SevenNet-0 (machine-learned potential) gives TiVGe4 in F222, orthorhombic a min. optical phonon freq. at Γ (imag. as negative) of 77.09 cm-1. PET-OMat-S (machine-learned potential) gives Zr2PdZn in P4/mmm, tetragonal a min. optical phonon freq. at Γ (imag. as negative) of 80.04 cm-1. PBE gives W4GaS8 in F-43m, cubic a min. optical phonon freq. at Γ (imag. as negative) of 73.59 cm-1. PBEsol predicts that In4AlP2As3 in I-4m2 has a min. optical phonon freq. at Γ (imag. as negative) of 44.73 cm-1. PW91 predicts that Zn2SeTe in P3m1 has a min. optical phonon freq. at Γ (imag. as negative) of 33.49 cm-1. PBEsol predicts that V2MnCo in P4/mmm, tetragonal has a min. optical phonon freq. at Γ (imag. as negative) of 182.9 cm-1. PBEsol gives HfZr2N3 in P-3m1 a min. optical phonon freq. at Γ (imag. as negative) of 125.6 cm-1. EAM (force field) predicts that Fe5Ni in Cmmm has a min. optical phonon freq. at Γ (imag. as negative) of 28.46 cm-1. MACE-MPA-0 (machine-learned potential) gives InGaNAs in P3m1, trigonal a min. optical phonon freq. at Γ (imag. as negative) of 69.97 cm-1. PBE gives ScInN2 in R-3m a min. optical phonon freq. at Γ (imag. as negative) of 123.8 cm-1. MACE-MPA-0+D3(BJ) (machine-learned potential) gives ZrSnS2Se2 in Pm a min. optical phonon freq. at Γ (imag. as negative) of 57.83 cm-1. rigid-ion Morse (force field) predicts that ScAlO3 in R3c has a min. optical phonon freq. at Γ (imag. as negative) of 216.0 cm-1. SevenNet-l3i5 (machine-learned potential) gives TiPtSi2 in Pmn21, orthorhombic a min. optical phonon freq. at Γ (imag. as negative) of 86.10 cm-1. PET-MAD-S 1.6 (machine-learned potential) predicts that Zr2TaC2N in I4/mmm has a min. optical phonon freq. at Γ (imag. as negative) of 113.5 cm-1. PET-OMat-S (machine-learned potential) predicts that ordered AlAs0.2Sb0.8 in R3m, rhombohedral has a min. optical phonon freq. at Γ (imag. as negative) of 38.03 cm-1. PET-OMat-S (machine-learned potential) predicts that VW2CN2 in Amm2 has a min. optical phonon freq. at Γ (imag. as negative) of 124.8 cm-1. PET-OMat-S (machine-learned potential) gives Cu5Zn2 in C2/m, monoclinic a min. optical phonon freq. at Γ (imag. as negative) of 87.29 cm-1. PBEsol+D3 predicts that AgBiPCl in R3m, rhombohedral has a min. optical phonon freq. at Γ (imag. as negative) of 70.06 cm-1. PET-OMat-S (machine-learned potential) predicts that ordered Ta0.5Nb0.5P in Cm, monoclinic has a min. optical phonon freq. at Γ (imag. as negative) of 133.4 cm-1. SevenNet-l3i5 (machine-learned potential) gives MnFe3 in Cmmm, orthorhombic a min. optical phonon freq. at Γ (imag. as negative) of 30.20 cm-1. PBE predicts that Nb2SiC in P4/mmm has a min. optical phonon freq. at Γ (imag. as negative) of -35.95 cm-1. PBE predicts that Ti2N2O in Cmc21, orthorhombic has a min. optical phonon freq. at Γ (imag. as negative) of 113.9 cm-1, an average ε_∞ of 5.993 and an isotropically averaged refractive index n(λ → ∞) of 2.448. MACE-MPA-0+D3(BJ) (machine-learned potential) predicts that CaMg2I6 in C2/m has a min. optical phonon freq. at Γ (imag. as negative) of 39.13 cm-1. PBE predicts that rubidium graphite in P6/mmm, hexagonal has a min. optical phonon freq. at Γ (imag. as negative) of 50.48 cm-1. PBEsol gives ordered In0.5Ga0.5Sb in P3m1, trigonal a min. optical phonon freq. at Γ (imag. as negative) of 30.92 cm-1. MACE-MPA-0+D3(BJ) (machine-learned potential) predicts that La2YLuO6 in P3m1, trigonal has a min. optical phonon freq. at Γ (imag. as negative) of 55.70 cm-1. LDA gives TiTaW2 in Cmm2, orthorhombic a min. optical phonon freq. at Γ (imag. as negative) of 80.49 cm-1. PET-OMAD-S (machine-learned potential) gives HfZr2Ti3N6 in C2/m a min. optical phonon freq. at Γ (imag. as negative) of 128.2 cm-1. PBE predicts that ScInGaN3 in P21/m has a min. optical phonon freq. at Γ (imag. as negative) of 101.0 cm-1. PET-OMat-S (machine-learned potential) predicts that ordered GaTe0.5Se0.5 in R-3m, rhombohedral has a min. optical phonon freq. at Γ (imag. as negative) of 38.14 cm-1. SevenNet-l3i5 (machine-learned potential) gives BaMnCoAs2 in I-4m2, tetragonal a min. optical phonon freq. at Γ (imag. as negative) of 67.67 cm-1. EAM (force field) predicts that CoAuAl3 in P3m1, trigonal has a min. optical phonon freq. at Γ (imag. as negative) of 79.98 cm-1.